Computed values

Sc5CO5 (C2/m) / DFT-r2SCAN / volume: 11.9 Å^3/atom
Y2CoIr2Rh (C2/m) / SOGGA11 / volume: 17.4 Å^3/atom
ZrPtS₃Te (P3m1) / r2SCAN+D3(BJ) / volume: 22.8 Å^3/atom
TaTe5 (Cmcm) / r2SCAN+D3(BJ) / volume: 31.3 Å^3/atom
Zr₅CN₄ (Immm) / PET-OMAD-S (machine-learned potential) / volume: 12.0 Å^3/atom
ZnHgV₂O₇ (C2) / DFT-r2SCAN / volume: 13.3 Å^3/atom
V₆Au (R3̄) / DFT-r2SCAN / volume: 13.8 Å^3/atom
ordered Ba₀.₅Sr₀.₅TaNO₂ (Cm) / DFT-r2SCAN / volume: 13.6 Å^3/atom
Ta₃W₂Mo₂ (Fmmm) / DFT-HSE06 / volume: 16.5 Å^3/atom
PtPdNi₂ (R3̄m) / EAM (force field) / volume: 13.3 Å^3/atom
Hf₆PdRhCo₂Cu₂Al₆ (P6̄) / DFT-PBEsol / volume: 15.8 Å^3/atom
ordered Mg₀.₄Zn₀.₆Se₀.₈Te₀.₂ (R3m) / DFT-PBEsol / volume: 25.0 Å^3/atom
ZrTi₂VN₄ (R3̄m) / DFT-r2SCAN / volume: 9.9 Å^3/atom
Mg₂TaN₃ (C2/c) / DFT-PBEsol / volume: 12.2 Å^3/atom
RaSb₂O₆ (P3̄1m) / DFT-HSE06 / volume: 16.3 Å^3/atom
TaW₂ (C2/m) / DFT-r2SCAN / volume: 16.5 Å^3/atom